Computed values

compound  case  theory  remark  solution energy (taking up monoclinic TaON and giving off monoclinic HfO2) [eV per Ta]  change on doping in the vacuum-level step (face near the dopants minus far face) [eV]
free-standing (101) slab of tetragonal (P42/nmc) Hf0.5Zr0.5O2 with 6 cation layers  indexed on a 3.6 × 3.6 × 5.2 Å cell, Hf and Zr in alternate planes, bare, doped with 1 Ta for Hf and 1 N for O per 45 Å² cell, dopants in the outermost cation layer  r2SCAN+rVV10  not checked against measurements; the doped film is only metastable  0.233  0.26